{"formula": "CAN-SiO2 (345 K, 1 bar)", "case": "20% Xe/Kr feed, P_des = 0.02 bar", "xc": "VASP (PBE-D3)", "working capacity [mmol/g]": 0.505}